Formula & Symmetry & System & Functional & Remark & Formation energy in the +1 charge state with the Fermi level at the valence band maximum [eV] & Defect formation energy E^f for a mid-gap Fermi level [eV] \\
\hline
ordered Mg$_{0.75}$Cd$_{0.25}$Te & P$\bar{4}$3m, #215 & La replacing Mg, ordered phase of the alloy, optimal growth conditions for incorporation, chemical potentials of -3.14 eV (La) and -1.02 eV (Mg) relative to their elemental references & r²SCAN+rVV10 with HSE06 band edges & not checked against measurements & 0.03 & 1.40 \\